Computed values

* MgZr2Mn intermetallic (P4/mmm, #123): r2SCAN site-projected magnetic moment of Zr -0.50 Bohr magnetons, site-projected magnetic moment of Mn 3.68 Bohr magnetons
* iron rhodium boride FeRh6B3 (Cm, #8): r2SCAN site-projected magnetic moment of Fe 3.08 Bohr magnetons
* K4YNp3S8 (R-3m): r2SCAN+rVV10 site-projected magnetic moment of Np 3.65 Bohr magnetons
* rubidium cerium mercury iodide RbCeHg2I8 (P-1, #2): r2SCAN+U site-projected magnetic moment of Ce 1.03 Bohr magnetons